HfZrO4 (Pc), Sc on Hf's site next to Ti on Hf's site, an ordered alloy by hybrid DFT (HSE06) (remark: the host may rearrange around Sc_Hf–Ti_Hf(+2); the host may rearrange around Sc_Hf(+1)) -> E_bind ((Sc_Hf–Ti_Hf)²⁺ from Sc_Hf⁺ + Ti_Hf⁺, energy released on pairing) 0.02 eV
baddeleyite-type hafnium oxide, substitutional strontium on the hafnium site next to substitutional tungsten on the hafnium site (Sr_Hf–W_Hf) by hybrid DFT (HSE06) (remark: the host may rearrange around Sr_Hf(0)) -> E_bind (neutral defects, energy released on pairing) 5.10 eV